## Ga3Pd (100) surface (Cmcm), 6.8 Å film
optB88-vdW results
calculated band-gap energy: 0.00 eV

## Fe2SnU2 (100) surface (P4/mbm), 10.8 Å film
HSE06 results
calculated band-gap energy: 0.00 eV

## Ga2RuSc4Zn (10-10) surface (R-3m), 5.3 Å film
BEEF-vdW results
remark: doubtful: it includes the strain energy of another functional's geometry
E_surf: 1.53 J/m2

## YScIr (Pnma), (001) surface, 4.3 Å film
vdW-DF3-opt2 results
density of states N(E) averaged over approximately EF ± 0.2 eV: 0.782 states/eV per atom

## CuO6RhSr2, film with its surfaces parallel to the (100) planes, about 10 Å thick, with C for the outermost O
PBEsol results
maximum site-projected spin moment: 0.934 Bohr magnetons

## Mo4Ta2Ti5W (I4/mmm)
PBEsol results
polycrystalline transverse sound velocity: 2.154 km s⁻¹
θD from elastic constants: 288.2 K

## Ni2GaP (P21/c), (010) surface, 8.4 Å film
BEEF-vdW results
remark: doubtful: it includes the strain energy of another functional's geometry
E_surf: 1.25 J/m2

## RbLi2InCl6 (R-3), (11-20) surface, 6.4 Å film
vdW-DF-C09 results
calculated band-gap energy: 3.22 eV